Computed values

At the DFT-r2SCAN level, a random alloy of Cu₂Zn₀.₇₅Mn₀.₂₅SiSe₄ (space group Pmn2₁) shows an avg. NN spacing (Zn–Se) of 2.48 Å and an avg. NN spacing (Mn–Se) of 2.54 Å.